Calculated properties

* CsAu3S2 (P-3m1), carriers: holes: PBEsol, with HSE06's band energies percentage of hole resistivity due to acoustic phonon scattering (rounded to the nearest 5%) 15 %, density of states effective mass m*$_d$ of holes from HSE06 bands 0.64 m0